Within PBEsol, Zn3As2O8 [P-1] is found to have an E_form of -1.38 eV/atom.

CsMgAuSe2 [P2/c] was studied in r²SCAN+D3(BJ)+SOC, where its E_form equals -1.13 eV/atom.

Y3LuB4 [Cm] ((001) in-plane biaxial strain of +0.8%) was studied in MACE-MPA-0 (machine-learned potential), where its mean atomic volume equals 18.4 Å^3/atom.

Within PBEsol, Hf2FeCu [Fm-3m] is found to have a lowest zone-centre optic mode frequency (negative when imaginary) of 128.8 1/cm.